Calculated properties

wurtzite gallium nitride, Sc-on-Ga substitution complexed with a P-on-N substitution, spin magnetic moments of 1 and 0 μB in charge states +1 and 0, respectively | HISS (remark: the pair isn't bound at some charges) | mass-weighted displacement ΔQ between charge states +1 and 0 1.69 amu^½ Å | largest single-atom relaxation between charge states +1 and 0 0.10 Å